α-cristobalite SiO$_2$(101) with a single-silanol density of 4.9 nm⁻², band of the O-H stretch of weakly hydrogen-bonded OH bonded to Si (one mode per cell) at the reacting site after the step Mo(CO)6 → Mo(CO)5* + CO, cell area 1.6 nm²
functional: r²SCAN+rVV10
remark: not checked against measurements; the product may have lower forms
out-of-plane IR intensity per cell: 36 km/mol